Simulation summary

Crystal & Symmetry & Method & Result \\
\hline
cubic LaAg$_{4}$Au & F-43m, cubic & r2SCAN meta-GGA & gold 5d occupation number per atom 9.7; occupied Au 5d band center relative to the Fermi level -4.05 eV \\
K2Ni3S4 & Fddd & r2SCAN meta-GGA & S quadrupolar coupling magnitude 3.74 MHz; highest NQR transition frequency for S 1.93 MHz \\